Calculated properties

crystal & case & method & remark & lower limit of log10 of the uptake rate on W(110) over that on Si3N4 (150 °C) & lower limit of log10 of the uptake rate on W(110) over that on Si3N4 (250 °C) & lower limit of log10 of the uptake rate on W(110) over that on Si3N4 (350 °C) & upper limit of log10 of the uptake rate on W(110) over that on Si3N4 (150 °C) & upper limit of log10 of the uptake rate on W(110) over that on Si3N4 (250 °C) & upper limit of log10 of the uptake rate on W(110) over that on Si3N4 (350 °C) \\
\hline
bare W(110) versus amorphous Si3N4 with surface densities of 4.3 nm⁻² NH2 and 4.3 nm⁻² NH & initial uptake of Mo(C6H6)2 after the inhibitor acetylacetone (enol) (100 Pa; a full layer wherever it stays), p_precursor = 10 Pa & transition-state theory on r2SCAN+rVV10 (no better than guessing on published processes) & this method missed its lab check on sticking probabilities; first steps on ideal surfaces, not a film's selectivity; one patch of a glass that a learned potential made; the limits are for a further step that takes 1 s or no time; the slab has a lower form; this approach missed its lab check on selectivity; uptake on Si3N4 may be too low; uptake on W(110) is rough & -5.8 & -4.8 & -4.1 & -2.1 & -1.9 & -1.8 \\